optB88-vdW//rev-vdW-DF2 predicts that CHOH* dissociation into CH* and OH* on Rh(100) (remark: the same calculation in rev-vdW-DF2 missed its lab check) has a forward barrier E$_{a}$,fwd, referenced to the adsorbed reactant of 0.41 eV.
r²SCAN-D4/SMD//B3LYP-D4 gives the oxidation of the Ge–Si bond in Ge(SiH$_{3}$)$_{2}$(OH)-SiH$_{3}$ (a cluster model of SiGe) by aqueous H$_{2}$O$_{2}$ in the presence of F⁻ (3 further explicit waters, etchant at 1 mol/L, its parts already together, multistep oxidation) (remark: this method missed its lab check) a Gibbs energy of the fourth intermediate relative to the separated reactants (with the bond broken and nothing in its place, 25 °C) of 35.0 kJ/mol, a Gibbs energy of the fifth transition state relative to the separated reactants (Ge-O forms, O-O breaks and 3 H transfers, 25 °C) of 41.9 kJ/mol and a ΔG$_{PC}$ relative to isolated reactants (T = 25 °C) of -417.5 kJ/mol.
r²SCAN+rVV10 on r²SCAN geometries predicts that (111) cleavage with Y replacing Ir atoms at the fracture plane in iridium (Fm$\bar{3}$m, #225) (3.91 Y per nm² or 1 per 4 primitive cells of the plane, neutral cell, cut between atomic planes 2.22 Å apart) (remark: not checked against measurements) has an ideal work of separation to form two relaxed surfaces of 4.69 J/m2.
r²SCAN+rVV10 predicts that the removal of one surface atom as SiBr2(g) on initially bare Si(111), with adatoms and rest atoms (2×2), after adsorbing 3.9 Br per nm² (1.53 nm² cell) (remark: not checked against measurements; an upper bound) has a removal energy at the easiest site found, with any ligands taken from the surface of 4.26 eV.
r²SCAN+rVV10 gives a vacuum-separated ZrO$_{2}$ (101) slab containing 8 cation planes and constructed from the non-centrosymmetric orthorhombic structure (space group Pca2_1) (polar axis c, with 3 × (O replaced by NH) on each face per 37 Å² cell) (remark: not checked against measurements; it may have no barrier to the lower form; sensitive to the arrangement of H; only metastable; the k-mesh can miss a band edge) an electron affinity χ of the positively poled surface, referenced to the bulk conduction band minimum of 0.72 eV and an E$_{ea}$ relative to the bulk conduction-band edge (negatively polarised face) of 2.26 eV.
r²SCAN+rVV10 gives a Cl$_\text{S}$ center in stibnite (antimony trisulfide) (on the 4c site with 3 Sb neighbours at a mean 2.75 Å) a Q$_{Bader}$(Cl), q = +1 of -0.64 e and a Q$_{Bader}$(Cl), q = -1 of -0.64 e.
r²SCAN+rVV10 predicts that the etch step (*Ge)GeCl3 + *Si-Cl → *Ge-*Si + GeCl4(g), where the two that stay were already bonded before the step (GeCl4 leaving, with a neighbour's Cl; once the site has reacted with 2 HCl) on Si$_{0.5}$Ge$_{0.5}$(100)-2×1 with one Cl saturating the dangling bond of each dimer atom (at the Ge that starts bonded to Cl at 2.15, Cl at 2.15, Cl at 2.16 and Ge at 2.49 Å, whose 2.49 Å bond breaks, 1.22 nm² cell) (remark: not checked against measurements; includes the strain of a crowded layer; one random arrangement of the alloy) has a reaction energy (to the separated products, at the best site found) of 1.74 eV.
r²SCAN+rVV10 predicts that an N dangling bond (backed by three Ga) near the interface of Si3N4 on the polar faces of Al0.25Ga0.75N (0.9 Å into the Al0.25Ga0.75N from interface 2, the N face, (000-1), of Al0.25Ga0.75N against Si3N4, total charge 0, reaction: N• + H2 → N-H + H) (remark: one path at one site in one model; not checked against measurements) has a total-energy change from separated reactants to separated products of 0.03 eV.
DD-RSH-CAM gives Ca on Al's site in rhombohedral LaAlO3 (R-3c) (remark: a charge may not be stable; this method missed its lab check on levels) a ZPL energy for electron capture by the 0 charge state of 5.06 eV, a Franck–Condon shift for electron capture at charge 0 of 1.62 eV, a mean energy of the phonons coupled to electron capture by a center of charge 0 of 66 meV, a lower-bound estimate of the Huang–Rhys parameter S for electron trapping in charge state 0 of 24.6, a classical energy barrier to non-radiative electron capture by the defect in charge state 0 of 1.82 eV and a luminescence peak if a centre of charge 0 captures an electron radiatively of 3.44 eV.
r²SCAN+rVV10 gives a single Fe adatom at a square-microfacet (A-type) step on the Au(111) surface (remark: this method missed its lab check on barriers; the adatom is metastable, as it's lower once it enters or rearranges the surface) an upper-terrace diffusion barrier (hopping) of 0.098 eV, a hop barrier for an adatom attached at the step's foot, moving along the step of 0.556 eV, an energy barrier for an adatom at the upper step edge to hop down to the lower terrace of 0.475 eV, an E$_{ES}$ (hopping), descent saddle relative to terrace saddle of 0.328 eV, a downhill exchange barrier at the step, from the upper edge of 0.026 eV and a Schwoebel barrier for exchange at the step edge (descent saddle less terrace saddle) of -0.121 eV.
r²SCAN on HSE06 geometries gives an Y$_\text{C}$ center in cubic diamond (carbon) (charge 0, spin 1/2, about Cs symmetry) a net unpaired spin on all carbon atoms combined of 0.88 electrons and a net unpaired spin on all yttrium atoms combined of 0.12 electrons.
DD-r²SCAN predicts that a N$_\text{O}$ center in HZO (Pc, #7) (on the O site with 2 Hf + 1 Zr neighbours at a mean 2.11 Å, net spin 0 μB at charge +1 and 1 μB at charge 0) (remark: a lower electronic state was found; one charge is never the lowest (negative U); one vibration describes it poorly; from an extrapolated curve; such values missed their lab check) has a Huang–Rhys factor in charge state 0, starting from the geometry of charge state +1 of 120.
CCSD(T)//ωB97X-D3(BJ) gives the gas-phase dissociative electron attachment e⁻ + GaMe2(NMe3) → GaMe(NMe3) + CH3⁻ (remark: not checked against measurements) a thermodynamic threshold (T = 0 K) of 1.66 eV.
r²SCAN predicts that the Ge$_\text{La}$-N$_\text{O}$ complex in hexagonal lanthanum oxide (in its lowest form at each charge) (remark: not checked against measurements) has a trap level E$_{t}$ − E$_{v}$ (3+/2+) of 1.03 eV, a pressure coefficient of the (+3/+2) transition level relative to the valence band maximum of -35 meV/GPa and a pressure coefficient of the (+3/+2) transition level relative to the conduction band, as depth below the CBM of 37 meV/GPa.
HSE06 on r²SCAN geometries predicts that an O atom (neighbours In at 2.04 Å (which has 3 O), In at 2.07 Å (5 O), In at 2.10 Å (6 O); 2.98 Å from the defect) at an O vacancy with one H 3.2 Å away (charge 0; as H on metal; the missing O was bonded to 1 In and 2 Ga; the metals nearest to the vacant site are In at 1.6 Å, Ga at 2.0 Å, Ga at 2.7 Å, Ga at 3.5 Å and In at 3.7 Å) in amorphous In-Ga oxide (In:Ga = 1:1) (remark: not checked against measurements; a learned potential made the glass; this form is never the stable one in HSE06) has a one-third of the trace of the ¹⁷O hyperfine tensor of -39.7 MHz, a principal ¹⁷O HFCC (smallest in magnitude) of -27.1 MHz, a principal ¹⁷O hyperfine coupling constant of intermediate magnitude of -27.4 MHz and a largest-magnitude principal value of the ¹⁷O hyperfine tensor of -64.5 MHz.
r²SCAN gives N on O's site with added H near the interface of amorphous SiO2 on amorphous InGaZnO4 (3.0 Å into the amorphous InGaZnO4 from interface 1) (remark: one site in one model; the passivant doesn't stay bonded at the defect; not checked against measurements) an energy released on binding a free H atom, with the defect in charge state 0 both before and after of 4.20 eV and a hydrogen binding energy (positive when bound, relative to the free atom) for E$_{F}$ at the bottom of the conduction band of amorphous InGaZnO$_{4}$ of 3.72 eV.
r²SCAN on HSE06 geometries gives W on In's site next to a vacancy of In in bixbyite In2O3 (Ia-3) (charge +1, spin 1/2, on the In site with 6 O at a mean 2.18 Å and the In site with 6 O at a mean 2.19 Å, about C1 symmetry, nucleus: In with 6 O at 2.15 to 2.20 Å, 4.51 Å from the atom with the most spin) (remark: this charge is never the stable one; the isotropic part lacks core polarization) a ¹¹⁵In isotropic hyperfine constant of -33.3 MHz and a b(¹¹⁵In) (A∥ = a + 2b) of 1.43 MHz.
RPBE gives ruthenium diffusing along a symmetric Σ3 (111)[1$\bar{1}$0] tilt grain boundary in BCC molybdenum (remark: the same calculation in r2SCAN missed its lab check) a relative energy of substitutional Ru, referenced to the most stable Ru state there of 0.00 eV and an energy of interstitial or interstitialcy Ru above the most favourable Ru configuration there of 0.72 eV.
LDA on r²SCAN+rVV10 geometries predicts that a shorted capacitor of tetragonal (P4mm) KNbO3 (001) between Ru-ended RuAl(001) electrodes (16 cation planes thick, ending in NbO2 below and KO above, CsCl-type RuAl strained to fit the film, abrupt single-domain model) (remark: not checked against measurements; the electrode is strained by up to 5.8%; sensitive to the k-mesh; carriers spilled into the film in r2SCAN+rVV10, so barriers and fields reflect a pinned band edge, not the interface; such voltages were far off in lab checks, mostly with the wrong sign) has a built-in voltage V$_{bi}$ (top minus bottom electron barrier, D = 0) of -0.13 V.
r²SCAN+rVV10 predicts that Re interstitial within a freestanding 2H-WSe$_{2}$ monolayer (remark: the same atoms are lower as another defect; not checked against measurements) has a formation energy of the neutral defect relative to hcp Re of 6.00 eV.
HSE06 on r²SCAN geometries predicts that a Zn atom (bonded to 4 O; 3.98 Å from the defect) at an O vacancy (charge +2; the missing O was bonded to 2 In and 1 Ga; nearest metals Ga at 2.2 Å, In at 2.3 Å, In at 2.4 Å, Zn at 3.0 Å and In at 3.0 Å) in amorphous In-Ga-Zn-O (In:Ga:Zn = 4:1:1) (remark: such values missed their lab check; a learned potential made the glass; includes a lasting rearrangement of the glass) has a C_Q(⁶⁷Zn) of 15.7 MHz.
r²SCAN gives the Al$_\text{Ga}$-Li$_\text{Ga}$ complex in wurtzite gallium nitride (P6$_{3}$mc, #186) (net spin 1 μB at charge -1 and 0 μB at charge -2) (remark: such values missed their lab check) an effective harmonic phonon energy of the q = -1 potential energy curve in the -1/-2 configuration coordinate diagram of 30 meV, a lattice relaxation energy in charge state -2, starting from the relaxed structure of charge state -1 of 0.58 eV, a Huang–Rhys factor in charge state -2, starting from the geometry of charge state -1 of 11, an effective harmonic phonon energy of the q = -2 potential energy curve in the -1/-2 configuration coordinate diagram of 45 meV and a full width at half maximum of the emission band at 0 K for electron capture at charge -1 of 0.45 eV.
rev-vdW-DF2 predicts that the band of the antisymmetric C-H stretch of CH3 bonded to N (the lower in wavenumber of 2 such; 6 modes per cell) at the reacting site after the step O-Mo(NMe2)3* → O-MoH(NMe2)2* + MeN=CH2 (earlier: Mo(NMe2)4 binds at O-H and loses NMe2 as HNMe2) on (101) surface of α-cristobalite SiO$_{2}$ with 4.9 Q³ silanols/nm² (1.6 nm² cell) (remark: not checked against measurements; the product may have lower forms) has an infrared intensity I$_{⊥}$ (per cell, field perpendicular to the surface plane) of 30 km/mol.
RPBE//rev-vdW-DF2 gives TiF4 adsorbed on Al-terminated γ-TiAl(110) precovered with 8.8 CH3 per nm² (1.37 nm² cell) (remark: the same calculation in rev-vdW-DF2 missed its lab check on clean surfaces; the surface itself rearranges; the layer rearranges into a higher form than its reference, and a lower one may exist; the layer has a lower arrangement that the search missed; the search may have missed a lower arrangement of the layer; may include a further rebuilding of the surface; the layer is metastable) a ΔE$_{ads}$ (negative for stable adsorption) of 0.28 eV and an adsorption energy relative to that on the clean surface (positive = destabilized) of 1.77 eV.